Simulation summary

Task: estimate the r²SCAN+rVV10 result for a free-standing (001) film of 6 cation layers cut from polar orthorhombic (Pca21) HfO2 (polar axis c, with 3 H2O taken up on each face per 26 Å² cell, faces named by its polarization as cut) (remark: not checked against measurements; the film left that phase as it relaxed, and what it became depends on the search).
Answer: cation layer 1 effective coordination number (layers numbered from the +P face) 6.8, cation layer 2 effective coordination number (layers numbered from the +P face) 6.8, cation layer 3 effective coordination number (layers numbered from the +P face) 6.8, cation layer 4 effective coordination number (layers numbered from the +P face) 6.8, cation layer 5 effective coordination number (layers numbered from the +P face) 6.8 and cation layer 6 effective coordination number (layers numbered from the +P face) 6.8

Q: What does r²SCAN+rVV10 give for a polar o-phase (Pca21) ZrO<sub>2</sub> (011) film with 8 layers of metal ions and vacuum on both sides (1 N on O sites at the positive face and as many added H⁺ at the negative face per 38 Å² cell, polar c axis) (remark: not checked against measurements)?
A: The cation layer 1 effective coordination number (layers numbered from the +P face) is 5.2, the cation layer 2 effective coordination number (layers numbered from the +P face) is 6.6, the cation layer 3 effective coordination number (layers numbered from the +P face) is 6.8, the cation layer 4 effective coordination number (layers numbered from the +P face) is 6.7, the cation layer 5 effective coordination number (layers numbered from the +P face) is 6.7 and the cation layer 6 effective coordination number (layers numbered from the +P face) is 6.7.